[r2SCAN+rVV10] Ir_2 supported on non-terminated Si(100) with a p(2×2) buckled-dimer structure, lowest-energy configuration found, surface reaction allowed (remark: this method missed its lab check; an atom lies within the surface; may include a change of the surface itself; it reacts with the surface, and a lower structure may well be missing; the program warned about an electronic state): energy released per atom when isolated adatoms aggregate into the cluster (positive if exothermic) = 0.52 eV
[DFT (PBEsol)] a 6-atom Cu cluster on α-cristobalite SiO2(101) with 4.9 Si-H per nm², lowest form found, unreacted with the surface (remark: the same calculation in r2SCAN+rVV10 missed its lab check; rests on an intact structure that is metastable against reacting with the surface; a cluster changed between flat and heaped in this method; the flat form isn't level): energy released per atom when isolated adatoms aggregate into the cluster (positive if exothermic) = 2.30 eV, formation energy per atom with respect to bulk metal = 1.56 eV, mean adsorption energy per atom relative to free atoms (positive = exothermic) = 2.51 eV, fragmentation energy, N → 4 + 2 atoms, both fragments adsorbed = 2.76 eV, fragmentation energy, N → 3 + 3 atoms, both fragments adsorbed = 4.34 eV
[RPBE] Mo_3 cluster on TiN(111) with NH at 100% of the next-layer N sites, best structure from the search, no reaction with the substrate (remark: the same calculation in r2SCAN+rVV10 missed its lab check; rests on an intact structure that is metastable against reacting with the surface; an idealized termination): energy released per atom when isolated adatoms aggregate into the cluster (positive if exothermic) = 0.57 eV, energy cost of splitting off one atom as an isolated adatom = 1.38 eV, formation energy per atom with respect to bulk metal = 2.62 eV, mean adsorption energy per atom relative to free atoms (positive = exothermic) = 3.04 eV
[DFT (PBEsol)] 5-atom Au cluster on Ru(0001), with a full layer of H in fcc hollows, best structure from the search, no reaction with the substrate (remark: the same calculation in r2SCAN+rVV10 missed its lab check; rests on an intact structure that is metastable against reacting with the surface): energy released per atom when isolated adatoms aggregate into the cluster (positive if exothermic) = 0.64 eV, energy cost of splitting off one atom as an isolated adatom = 0.57 eV, formation energy per atom with respect to bulk metal = 0.82 eV, mean adsorption energy per atom relative to free atoms (positive = exothermic) = 2.91 eV, fragmentation energy, N → 3 + 2 atoms, both fragments adsorbed = 1.40 eV